1. gas-phase reaction Ti(NMe2)3(NEt2) → Ti(NMe2)3 + NEt2: ωB97M(2)//PBE0-D3(BJ) (remark: not checked against measurements) enthalpy of bond dissociation at 298 K 338.6 kJ/mol
2. fourth transition state in the aqueous oxidation of the Ge-Ge bond of GeF3-GeH3 (a cluster model of germanium) by HO2⁻, 3 further explicit waters, etchant at 1 mol/L, multistep oxidation; at this point: 2 H transfers: ωB97M-V/SMD//B3LYP-D4 Ge-Ge WBO (bond to leaving group) 0.90, q_IAO(central Ge) 1.46 e, IAO charge q(Ge) of the leaving atom 0.29 e
3. NH2NH on Mo(110) with 7.1 preadsorbed F atoms per nm², 1.12 nm² surface supercell: rev-vdW-DF2 (remark: the layer rearranges into a higher form than its reference, and a lower one may exist) closest N(ads)–Mo(surf) contact 2.16 Å, adsorbate N–H bond length 1.03 Å, N–N bond length in the adsorbate 1.45 Å
4. reaction Rh(cod)(Cp)* → Rh(Cp)* + cod* on Rh(111) precovered with 5.7 NH per nm², 1.57 nm² cell, cod: 1,5-cyclooctadiene: rev-vdW-DF2 (remark: this method missed its lab check on clean surfaces' barriers; DFT didn't follow the whole path) activation energy (Ea) relative to the adsorbed reactant state 2.38 eV, ETS relative to the gas-phase reactant 1.33 eV
5. one Ti atom on free-standing graphene with a four-atom hole (one C and its three neighbours), where it lands, in a periodic sheet of 68 atoms: r2SCAN+rVV10 work function on the side with the atom 4.60 eV
6. AlH2(CH3) on the Al/Sc-terminated (111) surface of Al3Sc: rev-vdW-DF2 (remark: this method missed its lab check on binding energies; some starts fell apart, so it may be short-lived) harmonic Gibbs free energy of adsorption at 10 Pa and 200 °C -0.72 eV, harmonic Gibbs free energy of adsorption at 10 Pa and 300 °C -0.46 eV, harmonic Gibbs free energy of adsorption at 10 Pa and 400 °C -0.21 eV
7. InGaZnO4 in a low-density amorphous state at 5.24 g/cm³, Ga atom (neighbours O at 1.85, 1.86 and 1.87 Å; nearest metal Ga at 2.95 Å; 1.8 Å from the defect) with the most spin in its sphere at an O vacancy (charge +1; the missing O was bonded to 1 Ga and 3 Zn; nearest metals Ga at 1.8 Å, Zn at 2.5 Å, Zn at 2.5 Å, Zn at 2.7 Å and Zn at 3.7 Å): HSE06 on r2SCAN geometries (remark: not checked against measurements; a learned potential made the glass; this method's Ga and In couplings were 30 to 70% too small in two measured radicals; the isotropic part lacks core polarization; this form is never the stable one in HSE06) ⁶⁹Ga isotropic hyperfine coupling constant 2659 MHz, ⁶⁹Ga principal HFCC (smallest in magnitude) 2579 MHz, gallium-69 principal hyperfine parameter A of intermediate magnitude 2581 MHz, largest-magnitude principal value of the ⁶⁹Ga hyperfine tensor 2818 MHz
8. isolated slab with 6 metal-atom layers built from bulk P42/nmc ZrO2 in the (001) orientation, indices for (a, b, c) = (3.6, 3.6, 5.2) Å, 2 H2O(ads) per 26 Å² on each side: PBEsol on r2SCAN+rVV10 geometries (remark: not checked against measurements; the film left that phase as it relaxed, and what it became depends on the search) slab energy in excess of the bulk crystal and free H2O at 0 K, divided by the total area of both surfaces -0.378 J m-2, E_form from bulk monoclinic P21/c and free molecular H2O at 0 K -22.9 meV per cation